{"formula": "Os", "sg": "P63/mmc", "case": "Fe on Os's site at the I2 stacking fault on (0001)", "xc": "r2SCAN", "remark": "this method missed its lab check", "Δγ per 1% of sites (dilute random solution estimate) [mJ/m²]": -14.1}